First-principles data

As4B3In (P-4m2, #115) was studied in HSE06, where its calculated band gap equals 0.68 eV.